At the GGA-PBEsol level, a neutral interstitial copper atom (Cu<sub>i</sub>) in tetragonal AgCsCl<sub>2</sub> (32-atom supercell, referenced to the pure elements) shows a defect formation enthalpy ΔH<sub>f</sub> of 2.84 eV.
According to SG4, a neutral iridium-site vacancy (V<sub>Ir</sub>) in IrNb<sub>2</sub>Si<sub>2</sub> (No. 12) (supercell of 30 atoms) has a DOS within ~0.4 eV of E<sub>F</sub> of 0.500 states/eV per atom.
At the PBEsol+D3(BJ) level, a neutral tin-on-silicon antisite defect (Sn<sub>Si</sub>) (4-fold site) in Sn<sub>3</sub>GeSi<sub>2</sub>N<sub>8</sub> (No. 160) (supercell of 28 atoms) shows a calculated largest gap near E<sub>F</sub> of 1.082 eV and a calculated energy gap between occupied and unoccupied states of 1.082 eV.
At the PBEsol+DMFT level, a neutral P-on-V antisite (14-fold site) in V5B2P (I4/mcm) (32-atom cell) shows a largest long-lived d-shell local moment in the paramagnetic state of 0.108 μ_B and a largest instantaneous d-shell magnetic moment of 1.823 μ_B.
At the r²SCAN level, a (001) film of Ni4ZnO5 (about 7 Å thick ({110} on the underlying cubic axes), with Co for the outermost Ni) shows a net spin moment of 1.00 μB/atom.
At the HSE12 level, MnMg<sub>3</sub>O<sub>4</sub>(100) (No. 139) (slab thickness = 8.5 Å) (remark: not the ground state; doubtful: this k-mesh is coarse for a metal) shows an ionisation energy of 3.77 eV.
According to SG4, Ca2Ir4ZnP3 (P-4m2) has a DOS within ~0.4 eV of E<sub>F</sub> of 0.401 states/eV per atom.
At the HSE level, gold at the gallium position (Au<sub>Ga</sub>) (site 1 of 2) in hexagonal gallium(III) sulfide (No. 169) (on 1 of 12 sublattice sites) shows a substitutional energy of 3.15 eV.
According to r²SCAN, AgPt<sub>5</sub>(100) (No. 65) (slab thickness = 7.9 Å) has a surface energy γ of 1.84 J m⁻².
According to HSE, ZnGePAs(010) (No. 9) (slab thickness = 15.7 Å) has a calculated bandgap of 1.21 eV.
According to PET-OMAD-S (machine-learned potential), Cu<sub>3</sub>Ti (No. 59) has a V/N of 12.4 Å3/atom.
At the SevenNet-0 (machine-learned potential) level, MoAl4 (I4/m) (remark: doubtful: it relaxed to a cell whose proportions differ from the given one's by over 8%) shows a bulk modulus of 114 GPa.